First-principles data

crystal	case	method	remark	bond dissociation energy (BDE) at 0 K [eV]
cleavage of the LaO–F bond in gas-phase LaOF	-	ωB97M-V//ωB97X-D3(BJ)	not checked against measurements	6.20
cleavage of the GeCl3–Cl bond in gas-phase GeCl4	-	PBE0-D3(BJ)//ωB97X-D3(BJ)	not checked against measurements	3.71
cleavage of the WFCl4–Cl bond in gas-phase WFCl5	-	r2SCAN-D4//ωB97X-D3(BJ)	not checked against measurements	2.57
gas-phase dissociation AlMeEt → AlMe + C2H5	-	r2SCAN-D4//ωB97X-D3(BJ)	not checked against measurements	1.73
cleavage of the RuCl–O bond in gas-phase RuOCl	-	ωB97M-V//ωB97X-D3(BJ)	not checked against measurements; unsure, as CCSD(T) disagrees; a ground state's spin is unsure	4.37
the gas-phase dissociation GeMe3 → GeMe2 + CH3	-	PBE0-D3(BJ)//ωB97X-D3(BJ)	not checked against measurements; a structure keeps a stray imaginary mode	2.12
the gas-phase dissociation 4-ClC6H4NH2 → C6H5ClN (SMILES [NH]c1ccc(Cl)cc1) + H	parent molecule: 4-chloroaniline	r2SCAN-D4//ωB97X-D3(BJ)	not checked against measurements	3.67
cleavage of the WO(NH2)2–O bond in gas-phase WO2(NH2)2	-	B2GP-PLYP-D3(BJ)//ωB97X-D3(BJ)	not checked against measurements	7.33
reaction CF3CH2CH3(g) → CF3CH2(g) + CH3(g)	parent molecule: 1,1,1-trifluoropropane	PBE0-D3(BJ)//ωB97X-D3(BJ)	not checked against measurements	3.88
the gas-phase dissociation MoCpH(CO) → MoCpH + CO	-	B2GP-PLYP-D3(BJ)//ωB97X-D3(BJ)	not checked against measurements; a ground state's spin is unsure	2.03
the gas-phase dissociation InH2(NH3) → InH2 + NH3	-	CCSD(T)//ωB97X-D3(BJ)	not checked against measurements	0.59
reaction BCl(OH)2(g) → BCl(OH)(g) + OH(g)	-	CCSD(T)//ωB97X-D3(BJ)	not checked against measurements	6.29
gas-phase dissociation GeMe3(vinyl) → GeMe3 + C2H3	-	r2SCAN-D4//ωB97X-D3(BJ)	not checked against measurements	3.50
gas-phase dissociation ZnCpMe → ZnCp + CH3	-	ωB97M-V//ωB97X-D3(BJ)	not checked against measurements	3.09
gas-phase dissociation TiCp(OMe)3 → Ti(OMe)3 + Cp	-	PBE0-D3(BJ)//ωB97X-D3(BJ)	not checked against measurements	2.89
cleavage of the SO2–O bond in gas-phase SO3	-	ωB97M-V//ωB97X-D3(BJ)	not checked against measurements	3.43
the gas-phase dissociation Hhfac → CF3CCHC(O)CF3 + OH	parent molecule: hexafluoroacetylacetone (enol)	PBE0-D3(BJ)//ωB97X-D3(BJ)	not checked against measurements	5.17
the gas-phase dissociation ZnMe(OMe) → ZnMe + OCH3	-	CCSD(T)//ωB97X-D3(BJ)	not checked against measurements	3.90
the gas-phase dissociation MoO(OEt) → MoO + OEt	-	B2GP-PLYP-D3(BJ)//ωB97X-D3(BJ)	not checked against measurements; a structure keeps a stray imaginary mode	4.66
gas-phase dissociation AsH2(NEt2) → AsH(NEt2) + H	-	B2GP-PLYP-D3(BJ)//ωB97X-D3(BJ)	not checked against measurements	2.71
the gas-phase dissociation GaCl(NH2)2 → GaCl(NH2) + NH2	-	ωB97M-V//ωB97X-D3(BJ)	not checked against measurements	3.76
reaction GaH3(OH2)(g) → GaH3(g) + H2O(g)	-	PBE0-D3(BJ)//ωB97X-D3(BJ)	not checked against measurements	0.46
gas-phase dissociation HfEtCl3 → HfEtCl2 + Cl	-	ωB97M-V//ωB97X-D3(BJ)	not checked against measurements	5.46
the gas-phase dissociation Ta(tBu)Cl4 → Ta(tBu)Cl3 + Cl	-	PBE0-D3(BJ)//ωB97X-D3(BJ)	not checked against measurements	3.67
the gas-phase dissociation SnCl3(StBu) → SnCl2(StBu) + Cl	-	r2SCAN-D4//ωB97X-D3(BJ)	not checked against measurements	3.51
gas-phase dissociation InMeCl2 → InMeCl + Cl	-	r2SCAN-D4//ωB97X-D3(BJ)	not checked against measurements	3.88
the gas-phase dissociation SiCl2(OEt) → SiCl(OEt) + Cl	-	CCSD(T)//ωB97X-D3(BJ)	not checked against measurements	2.63
gas-phase dissociation IrCp(CO)(PMe3) → IrCp(PMe3) + CO	-	ωB97M-V//ωB97X-D3(BJ)	not checked against measurements; far from the other functionals	2.98
the gas-phase dissociation CHClBr → CHCl + Br	-	B2GP-PLYP-D3(BJ)//ωB97X-D3(BJ)	not checked against measurements; a ground state's spin is unsure	3.01
the gas-phase dissociation HfCl3(NMe2) → HfCl3 + NMe2	-	r2SCAN-D4//ωB97X-D3(BJ)	not checked against measurements	4.02
reaction Hf(NH3)(g) → Hf(g) + NH3(g)	-	r2SCAN-D4//ωB97X-D3(BJ)	not checked against measurements; an atom's spin-orbit lowering may be too small	0.71
gas-phase dissociation MoMe5 → MoMe4 + CH3	-	CCSD(T)//ωB97X-D3(BJ)	not checked against measurements	1.39